Calculated properties

Within DFT-PBEsol, Y2SnTe4 in Cm is found to have an electron band mass of 0.29 mₑ.
Mn2FeCo in Amm2 (+0.5% biaxial strain in the (001) plane) was studied in DFT-r2SCAN, where its average volume per atom equals 10.2 Å^3/atom.
Within DFT-r2SCAN, Cu4Cl2IBr in I-4 is found to have an average volume per atom of 22.0 Å^3/atom.
Within DFT-HSE06, Co6Mg3Al2Si in Immm (at 1.5 GPa) is found to have an average volume per atom of 11.5 Å^3/atom.
Within PET-OMat-S (machine-learned potential), HfZr4N5 in I4/mmm is found to have an average volume per atom of 12.0 Å^3/atom.
rock salt magnesium monosulfide was studied in GW (G₀W₀@PBE), where its calculated smallest valence-to-conduction band gap at the same k-point equals 5.180 eV.
K3Rb2AuO2Te in P-4m2 was studied in DFT (LDA), where its average volume per atom equals 29.1 Å^3/atom.
MnFe3CoNi3 in Imm2 was studied in optPBE-vdW, where its calculated Eg equals 0.00 eV.
Within PBEsol+SOC, Na2ScTiO4 in P2/m is found to have a magnetic moment per atom of 0.12 μB per atom.
Within DFT-HSE06, WV3O8 in Immm is found to have a highest spin moment of any atom of 1.802 Bohr magnetons.
C7H8O2Te in P-1 was studied in OFR2, where its electron band mass equals 2.69 mₑ.
C4H6N2Se3 in P21/c was studied in HSE12, where its calculated smallest valence-to-conduction band gap at the same k-point equals 3.566 eV and its hole effective mass (harmonic mean over directions) equals 4.487 mₑ.
Within r2SCAN+D3(BJ), Te3As4 in R-3m (-1.5% uniaxial strain along [0001]) (remark: doubtful: the k-mesh, or the interpolation on it, may be too coarse) is found to have a DOS within ~0.4 eV of EF of 0.186 states/eV per atom.
KIn3P2Te2 in P-4m2 was studied in DFT-r2SCAN (remark: doubtful: the cell is unstable against strain in DFT), where its elastic stiffness constant C11 equals 69.46 GPa, its elastic stiffness constant C12 equals 10.13 GPa, its elastic stiffness constant C13 equals 26.65 GPa, its elastic stiffness constant C33 equals 62.95 GPa and its elastic stiffness constant C44 equals -61.07 GPa.
Within DFT-PBEsol, Sr3Y2Cu2O5Se2 in I4/mmm (on the lattice of Sr3Sc2Cu2O5Se2) is found to have a hole effective mass (harmonic mean over directions) of 0.697 mₑ.
Within DFT-r2SCAN, Si3GeC6 in Cm (+1.2% uniaxial strain along [100]) is found to have a strong optical absorption onset E_onset at 10 μm⁻¹ of 3.793 eV, an optical reflectance for 589 nm light of 23.58 %, a refractive index n (λ = 589 nm) of 2.887, a 589 nm extinction coefficient of 0.023, a refractive index n (λ = 193 nm) of 3.700 and a 193 nm extinction coefficient of 1.647.